{"formula": "TiN(111), with a full layer of O in the places of the next N, and H on one O in three", "case": "reaction O-H* + MoOF4 → O-MoOF3* + HF, 0.93 nm² cell, gas at 10 Pa", "xc": "transition-state theory on rev-vdW-DF2//r2SCAN+rVV10", "remark": "this method missed its lab check on sticking probabilities; with estimated vibrations", "log10 kr (reverse reaction, kr in s⁻¹) at 250 °C": 12.8, "log10 γ (γ = reaction probability per collision) at 250 °C": 0.0}
{"formula": "clean (110) facet of Mo", "case": "reaction Mo(CO)6 → Mo(CO)5* + CO* at a full inhibitor layer of (dimethylamino)trimethylsilane (bound by SiMe3(NMe2) → SiC5H14N* + ½ H2; 2.0 per nm²), less one molecule per cell,, lateral cell area 1.54 nm², under 10 Pa of gas", "xc": "transition-state theory on r2SCAN+rVV10", "remark": "not checked against measurements; from a constrained structure, not a true saddle; with estimated vibrations", "log10 kr (reverse reaction, kr in s⁻¹) at 250 °C": 10.6, "log10 of the site-normalized forward reaction rate in s⁻¹ at 250 °C, treating the reaction as irreversible": 4.2}
{"formula": "clean (0001) facet of Ru", "case": "reaction [C6H13S]* + RuO4 → [C6H13S]ORuO3* at a full inhibitor layer of hexanethiol (bound by HexSH → C6H13S* + ½ H2; 5.7 per nm²), lateral cell area 1.57 nm², under 10 Pa of gas", "xc": "transition-state theory on r2SCAN+rVV10", "remark": "not checked against measurements; each molecule is taken to wait as the bound ion; from a constrained structure, not a true saddle; the top may be a constrained point on the way into the layer; with estimated vibrations", "log10 kr (reverse reaction, kr in s⁻¹) at 250 °C": -2.3, "log10 γ (γ = reaction probability per collision) at 250 °C": -0.4}
{"formula": "clean (111) facet of Cu", "case": "reaction RuO4 → RuO3* + O* at a full inhibitor layer of butylphosphonic acid (bound by BuPO3H2 → PC4H10O3* + ½ H2; 5.4 per nm²), less one molecule per cell,, lateral cell area 1.48 nm², under 10 Pa of gas", "xc": "transition-state theory on optB88-vdW//r2SCAN+rVV10", "remark": "not checked against measurements; from a constrained structure, not a true saddle; the inhibitors move aside, over an unknown barrier; the reference layer relaxed to a lower form; the top may be a constrained point on the way into the layer; with estimated vibrations", "log10 kr (reverse reaction, kr in s⁻¹) at 250 °C": 6.2}